DFT results

Sc₄MgAgIn₂ in R3̄m / DFT-r2SCAN / formation enthalpy -0.40 eV per atom